First-principles data

Calculations on Ni3SnPbS2 in R-3m (+2% biaxial strain in the (0001) plane) with r2SCAN yield a N(E) within ~0.2 eV of E_F of 0.501 states/eV per atom, a total energy per atom referenced to zero strain of 4.355 meV atom⁻¹ and a half-trace of the in-plane stress tensor (compression negative) of 2.023 GPa.

With PBE, we obtain for Mo3IrO8 in R-3 (-2.4% biaxial strain in the (0001) plane) (remark: doubtful) a total energy per atom referenced to zero strain of 20.16 meV atom⁻¹.